{"formula": "Sc2Zr2BiAs", "sg": "I4mm", "case": "neutral Sc vacancy (9-fold site), 30-atom cell", "xc": "HSE06", "average DOS within approximately ±0.4 eV of the Fermi level [states/eV per atom]": 0.673}
{"formula": "Ga5N3P2", "sg": "R3m", "case": "Mg substituting for Ga (site 3 of 5), 1 in 15", "xc": "r2SCAN", "average DOS within approximately ±0.4 eV of the Fermi level [states/eV per atom]": 0.077}
{"formula": "ordered LaTe0.75S0.25", "sg": "R-3m", "case": "(11-20)-oriented surface, 10.9 Å film", "xc": "HSE06", "remark": "doubtful: it includes the strain energy of another functional's geometry", "specific surface energy [J m⁻²]": 0.8}
{"formula": "La2RhIn8", "sg": "Cmmm", "xc": "r2SCAN", "unit-cell parameter a [Å]": 6.668, "lattice constant b [Å]": 6.698, "unit-cell parameter c [Å]": 12.41}
{"formula": "Ag3Hg2In3Se8", "sg": "P-4", "xc": "PET-MAD-S 1.6 (machine-learned potential)", "highest Gamma-point phonon wavenumber of the calculated cell [cm^-1]": 209.9}
{"formula": "Zr3GaN2", "sg": "P63/mmc", "case": "P substituting for N, 1 in 12", "xc": "SOGGA", "average DOS within approximately ±0.4 eV of the Fermi level [states/eV per atom]": 0.426}
{"formula": "ordered CdS0.125Se0.125Te0.75", "sg": "R3m", "case": "neutral vacant Te site (site 3 of 6), 48-atom cell", "xc": "rev-vdW-DF2", "computed widest gap in the density of states around EF [eV]": 0.343, "computed E_LUMO − E_HOMO [eV]": 0.343}
{"formula": "anatase TiO2", "sg": "I41/amd", "case": "Pt substituting for Ti, 1 in 10", "xc": "PET-OMat-S (machine-learned potential)", "substitutional energy [eV]": 8.6}
{"formula": "Ti3WAl2C2", "sg": "P3m1", "xc": "HSE03", "computed electronic band gap [eV]": 0.0}
{"formula": "indium orthovanadate-V", "case": "Hf substituting for vanadium, 1 in 4", "xc": "DD-RSH-CAM", "computed widest gap in the density of states around EF [eV]": 2.729, "computed E_LUMO − E_HOMO [eV]": 2.729, "net spin magnetization integrated over the cell [Bohr magnetons]": 1, "largest on-site spin moment [Bohr magnetons]": 0.534}
{"formula": "Ti4SiC2Sb", "sg": "P-6m2", "case": "(11-20)-oriented surface, 4.7 Å film", "xc": "r²SCAN+SOC", "work function φ [eV]": 3.7}
{"formula": "ordered GaP0.75As0.25", "sg": "Cc", "xc": "RS-DDH", "computed widest gap in the density of states around EF [eV]": 1.833, "computed E_LUMO − E_HOMO [eV]": 1.833, "expt.": "GaP0.75As0.25 (alloy, F-43m): band gap = 2.12 eV (300 K, indirect, single-crystal epitaxial film, optical measurement)"}
{"formula": "NiIn3", "sg": "P42/mnm", "case": "(100)-oriented surface, 10.1 Å film", "xc": "HSEsol", "computed electronic band gap [eV]": 0.0}
{"formula": "K2PtC6N6", "sg": "P-31m", "case": "B substituting for C, 1 in 18", "xc": "HSE12", "computed widest gap in the density of states around EF [eV]": 3.743, "computed E_LUMO − E_HOMO [eV]": 3.280, "net spin magnetization integrated over the cell [Bohr magnetons]": 1, "largest on-site spin moment [Bohr magnetons]": 0.394}
{"formula": "Sr2HfTe4", "sg": "Pbam", "xc": "r2SCAN", "harmonic mean of the directional hole effective masses [mₑ]": 0.395}
{"formula": "LiNbO3-type MgTiO3", "sg": "R3c", "case": "Au substituting for Ti, 1 in 8", "xc": "HSE06", "computed widest gap in the density of states around EF [eV]": 2.069, "computed E_LUMO − E_HOMO [eV]": 0.000, "net spin magnetization integrated over the cell [Bohr magnetons]": 1, "largest on-site spin moment [Bohr magnetons]": 0.437, "expt.": "undoped MgTiO3 (geikielite, R-3): band gap = 3.7 eV"}
{"formula": "ZrIn6", "sg": "Fm-3m", "case": "Ag substituting for In, 1 in 24", "xc": "PBEsol", "average DOS within approximately ±0.4 eV of the Fermi level [states/eV per atom]": 0.501}
{"formula": "ordered HfS1.4Se0.6", "sg": "Cm", "xc": "r²SCAN+D3(BJ)", "mean interlayer distance [Å]": 6.004}
{"formula": "BaZrAs2O8", "sg": "C2/m", "case": "Ge substituting for As, 1 in 8", "xc": "HSE06", "unit-cell parameter a [Å]": 8.883, "lattice constant b [Å]": 5.601, "unit-cell parameter c [Å]": 7.921, "mean distance between the dopant and its 4 nearest neighbours [Å]": 1.749, "change in cell volume per atom [%]": 0.773}
{"formula": "Sr3InO", "sg": "Pm-3m", "case": "Si substituting for In, 1 in 7", "xc": "r2SCAN", "remark": "doubtful: the average over energy may be far from the value at the Fermi level itself, and can even change the other way", "average DOS within approximately ±0.4 eV of the Fermi level [states/eV per atom]": 0.576}
{"formula": "ordered YIr2Ge0.5Si1.5", "sg": "P-4m2", "case": "neutral antisite Ge on the Ir sublattice (site 2 of 3), 30-atom cell, from the pure elements", "xc": "PBEsol", "energy of formation [eV]": 2.1}
{"formula": "KZnSb", "sg": "P-6m2", "case": "In substituting for Zn, 1 in 8", "xc": "HLE16", "remark": "doubtful: the moment doesn't fit the electron count, so bands are partly filled on this k-mesh", "net spin magnetization integrated over the cell [Bohr magnetons]": 0.556, "largest on-site spin moment [Bohr magnetons]": 0.156}
{"formula": "Y5Au4Al", "sg": "P4/mmm", "case": "(101) surface, 13.9 Å film", "xc": "HSE06", "remark": "doubtful: it includes the strain energy of another functional's geometry", "specific surface energy [J m⁻²]": 1.4}
{"formula": "KSrBi", "case": "(10-10) film, about 10 Å thick, with As for the outermost Bi", "xc": "optPBE-vdW", "work function φ [eV]": 3.5}